{"compound": "cadmium mercury selenide Cd6HgSe7", "space_group": "#160", "system": "cadmium-site zinc (ZnCd) (site 4 of 6), site fraction 1/18", "method": "optB88-vdW", "remark": "doubtful: it includes the strain energy of another functional's geometry", "ΔE_sub [eV]": 0.00}